DFT (PBEsol) predicts that Sc3Ni2Al (P4/mmm) has a formation energy of -0.5 eV per atom.
OFR2 predicts that MnAu9Cu2 (P4/mmm) (remark: doubtful: it includes the strain energy of another functional's geometry) has a formation energy of 0.0 eV per atom.
DFT (PBEsol) predicts that AgCu4In4Pt3 (P3m1) has a formation energy of -0.1 eV per atom.
optB88-vdW gives MgTe4Y2 (R-3m) a formation energy of -1.3 eV per atom.
r2SCAN-L gives Ag5LaTe4 (C2/m) a formation energy of -0.5 eV per atom.
RPA@r2SCAN gives CoFeZr4 (I422) a formation energy of -0.2 eV per atom.
PET-MAD-S 1.6 (machine-learned potential) predicts that Bi2Pd2SbSn (Cm) (remark: doubtful: it relaxed to a cell whose proportions differ from the given one's by over 8%) has a formation energy of -0.2 eV per atom.
DFT (r2SCAN) gives Cu3Nb (Fm-3m) a formation energy of 0.1 eV per atom.
hybrid DFT (HSE06) gives ordered Sn0.25Si0.75Te2 (C2) a formation energy of -0.1 eV per atom.
GAM predicts that β2-F6Na2U has a formation energy of -3.4 eV per atom.
DFT (r2SCAN) gives S2Ta2Te4W (P3m1) (remark: doubtful: it includes the strain energy of another functional's geometry) a formation energy of -0.4 eV per atom.
DFT (r2SCAN) gives Fe2Sn (P-3m1) (remark: doubtful) a formation energy of 0.2 eV per atom.
rVV10 predicts that Ti2SSeTe2 (R3m) has a formation energy of -0.9 eV per atom.
SevenNet-l3i5 (machine-learned potential) predicts that SiVZr (P-62m) (remark: doubtful: it relaxed to a cell whose proportions differ from the given one's by over 8%) has a formation energy of -0.7 eV per atom.
r2SCAN+rVV10 predicts that Al5CoNiRu3 (P4mm) has a formation energy of -0.7 eV per atom.
SevenNet-0 (machine-learned potential) gives FeHfSb (P6_3mc) a formation energy of -0.4 eV per atom.
DFT (r2SCAN) predicts that Mg4NSc2 (I4/mmm) has a formation energy of -0.2 eV per atom.
hybrid DFT (HSE06) gives AuIn4La12Pd (P-62m) a formation energy of -0.5 eV per atom.
r2SCAN+D3(BJ)-ATM+SOC predicts that AlZnZr2 (Pmmm) has a formation energy of -0.4 eV per atom.
OFR2 gives BaCaO6RuSr (F-43m) (remark: not the ground state) a formation energy of -2.3 eV per atom.
DFT (PBEsol) gives CdGeLi2Se3Te (Cm) a formation energy of -0.6 eV per atom.
DFT (PBEsol) gives Al5B2N8Y (P3m1) a formation energy of -1.1 eV per atom.
optB88-vdW gives Mn2NiO6Ti (R3) (remark: doubtful: it includes the strain energy of another functional's geometry) a formation energy of -2.3 eV per atom.
DFT (PBEsol) predicts that Cd3SSe3Sn (I4mm) has a formation energy of -0.5 eV per atom.